{"formula": "Hf3S2SeTe3", "case": "neutral missing S atom in a sheet, 36-atom supercell", "xc": "LDA", "remark": "doubtful", "net spin magnetic moment per cell [Bohr magnetons]": 0.000}
{"formula": "Sr2AlNbO6", "sg": "Fm-3m", "case": "P substituting for O, 1 in 24", "xc": "r²SCAN", "net spin magnetic moment per cell [Bohr magnetons]": 1, "largest atomic spin magnetic moment [Bohr magnetons]": 0.358}